Calculated properties

Calculations on hexagonal Ba3InIr2O9 (P63/mmc) with DFT-r2SCAN yield a mean Ir spin magnetic moment including the spin polarization it induces of 0.39 μ_B.
With DFT-r2SCAN, we obtain for Ra2CaWO6 (Fm-3m) an average electron effective mass of 0.84 m0.
With DFT-r2SCAN, we obtain for Pt2InSn (Pmmn) a width of the hyperbolic region of 0.00 eV and an avg. Im ε_inter for λ from 800 to 2500 nm of 13.
Calculations on rhombohedral VMn5Si2 (R-3m) with DFT-r2SCAN yield an imaginary part of the interband dielectric function at 0.5 eV of 39, an imaginary part of the interband dielectric function at 0.75 eV of 23, an imaginary part of the interband dielectric function at 1 eV of 18, an imaginary part of the interband dielectric function at 1.25 eV of 19, an imaginary part of the interband dielectric function at 1.5 eV of 22 and an imaginary part of the interband dielectric function at 2 eV of 23.
Calculations on orthorhombic Cd4OS3 (Pmn21) with r2SCAN shifted to the HSE06 gap yield a RI at 589 nm (along a) of 2.48, a b-axis refractive index at 589 nm of 2.52 and an index of refraction for c-polarized light (589 nm) of 2.57.
With r2SCAN+rVV10 shifted to the HSE06 gap, we obtain for monoclinic Na3Ho2ScTe6 (C2/m) (remark: 4f levels left out) a calculated E_onset − E_g of 0.76 eV, a photon energy at which the direct absorption coefficient reaches 10 μm⁻¹ of 2.57 eV, a direct absorption coefficient at 589 nm of 0.00 per μm and an ideal solar conversion efficiency of a 0.5 micron thick PV cell without phonon-assisted absorption of 9.0 %.
Calculations on trigonal Ac3NiGa2O9 (P-3m1) with r2SCAN+U yield a Ni 3d electron count per atom (filled states) of 8.1, an occupied Ni 3d band center relative to the Fermi level of -3.53 eV, a Ga 4s electron count per atom (filled states) of 0.4, an occupied Ga 4s band center relative to the Fermi level of -6.66 eV, a Ga 4p electron count per atom (filled states) of 0.7 and an occupied Ga 4p band center relative to the Fermi level of -4.50 eV.
With DFT-r2SCAN, we obtain for tetragonal HfCoPt6 (P4/mmm) a total DOS at the Fermi energy calculated with SOC of 0.74 per eV per atom and a binding energy per atom relative to free atoms (SOC included) of 5.80 eV per atom.